The (301) surface of VAu4 [I4/m] was studied in r2SCAN, where its work function Φ equals 4.48 eV.

Within r2SCAN, the (0001) surface of MnCoGa [P$\bar{3}$m1, no. 164] is found to have a work function Φ of 3.67 eV.